Calculated properties

Formula & Symmetry & System & Theory & Result & lab value \\
\hline
CsHgSbSe3 & Cmc21 & no spin & HSEsol & formation energy -0.61 eV per atom & - \\
GaGeRe(110) slab & I4mm, #107 & - & r2SCAN & surface energy 1.97 J/m² & - \\
Hf$_5$K$_4$O$_{12}$ & P-3m1, #164 & - & r2SCAN & electronic permittivity by r2SCAN 3.67 & - \\
Mn$_4$N$_3$ & I4/mmm, #139 & - & r2SCAN & elongation of the equilibrium shape 1.32; flatness of the equilibrium shape 1; share of the equilibrium shape on its main form of face 73 %; mean surface energy of the equilibrium shape 0.92 J/m²; formation energy of a 5 nm particle -0.471 eV per atom; sphericity of the equilibrium shape 0.80 & - \\
Bi$_3$Pd$_2$Sr$_3$ & Cmcm, #63 & - & r2SCAN & magnetic moment 0.00 μB per atom & - \\
O$_3$Rb$_2$Sn$_2$ & R-3m, #166 & - & HSE06 & theoretical band gap 1.65 eV & - \\
Cr2Rh2C & R-3m & - & r2SCAN & density 9.43 g/cm³; energy above competing phases 90 meV/atom; cohesive energy 5.12 eV/atom; states at Fermi level 0.72 per eV per atom & - \\
half-Heusler HfNiSn & F-43m & - & r2SCAN & density 10.54 g/cm³; energy above competing phases -199 meV/atom; cohesive energy 5.44 eV/atom & density = 10.5 g/cm³ (AgAsMg type, powder, X-ray density) \\
CuLa$_3$S$_7$Si & P6$_3$, #173 & - & r2SCAN+rVV10 & bulk modulus 69 GPa & - \\
SnYZr(001) slab & P4/nmm, #129 & - & r2SCAN & adsorption energy of O by r2SCAN -1.08 eV & - \\
MoN$_2$Ti & P-6m2, #187 & - & r2SCAN & shear modulus 226 GPa; Young's modulus 550 GPa & - \\
CIn$_4$N$_3$Ti$_8$ & P-3m1, #164 & - & r2SCAN & magnetic moment 0.00 μB per atom & - \\
spinel MgSc$_2$Te$_4$ & - & - & r2SCAN+rVV10 & bulk modulus 49 GPa & - \\
AlSe$_6$Y$_3$ & Cmc2$_1$, #36 & - & r2SCAN & volume 26.1 Å³ per atom & - \\
scheelite-type O$_4$VY & - & - & r2SCAN & energy to sulfide it with H2S 0.38 eV per H₂S & - \\
D-type Er$_2$O$_7$Si$_2$(011) slab & - & - & r2SCAN & surface energy 1.36 J/m² & - \\
Cd4BeTe5 & I-4 & - & r2SCAN & electrons' distance to the next band at their edge 2.21 eV; holes' least distance to the next band, among the states near their edge 0.00 eV; hole mass in the lightest direction 0.60 mₑ; hole mass in the heaviest direction 0.64 mₑ; distance from the holes' edge to the other spin's 0.00 eV; holes' distance to the next band at their edge 0.00 eV & - \\
Hf2SnO6 & C2/m & - & r2SCAN+U & bulk modulus 228 GPa & - \\
VBO4 & I-4 & - & HSE06 & theoretical band gap 4.55 eV & - \\
tetragonal LaVO4 & I41/amd & - & an optimally tuned hybrid (PBE-based, with a spin-orbit correction) & theoretical excess of the least direct gap over the band gap, by the optimally tuned hybrid 0.03 eV & - \\
AgGaMg$_2$Se$_4$ & I-42m, #121 & - & HSE06 & magnetic moment 0.00 μB per atom & - \\
Br$_9$Hf$_2$Rb & P2/c, #13 & - & r2SCAN+rVV10 & volume 32.3 Å³ per atom & - \\
Ag$_8$Al$_2$Cd & C2/m, #12 & - & r2SCAN & density 9.10 g/cm³; energy above competing phases 19 meV/atom; cohesive energy 2.88 eV/atom; states at Fermi level 0.24 per eV per atom & - \\
AsAu$_5$Pd$_6$ & Immm, #71 & - & r2SCAN & theoretical band gap 0.00 eV & - \\